formula & case & theory & remark & log10 of the rate constant of molecular desorption in s⁻¹ (150 °C) \\
\hline
amorphous SiO₂ with 4.1 OH per 100 Å² of surface & (1-ethyl-1,4-cyclohexadiene)(ethylbenzene)ruthenium adsorbed on a full inhibitor layer of trimethoxy(propyl)silane (bound by Si(nPr)(OMe)3 + H* → SiC5H13O2* + CH4O; 2.8 per nm²), 1.45 nm² cell & transition-state theory on HSE06-D3(BJ)//r²SCAN+rVV10 & not checked against measurements; one patch of a glass that a learned potential made; the slab has a lower form; with estimated vibrations & 11.9 \\